Calculations on an aluminum substitutional on tin (Al_Sn) in rhombohedral SnZrCl₆ (R-3, No. 148) (1 of 4 replaced) with GGA-PBEsol (remark: doubtful) yield a net magnetic moment of the simulation cell (spin only) of 0.500 μB and a maximum site-projected spin moment of 0.082 μB.